First-principles data

trigonal Ga2Al2NSb3 (P3m1); vdW-DF3-opt1; computed band-gap energy 0.0 eV
CoGaAl2 (Cmcm); PET-OMat-S (machine-learned potential); Hill shear modulus 57.35 GPa; Hill Young's modulus EH 145.1 GPa; Poisson's ratio νH in the Hill approximation 0.265; polycrystalline longitudinal elastic wave velocity vl 5.828 km/s; isotropic aggregate VS 3.296 km/s; Debye characteristic temperature from elastic data 449.0 K